Calculated properties

- TiGeO₄ (space group Cmmm), under biaxial strain of +1.6% in the (001) plane: GGA-PBE volume 10.5 Å³/atom
- Ti₅CN₄ (space group Immm), under uniaxial strain of -2.4% in the [001] direction: GFN1-xTB (tight binding) energy relative to the unstrained cell 4.826 meV/atom, uniaxial stress, positive in tension -7.325 GPa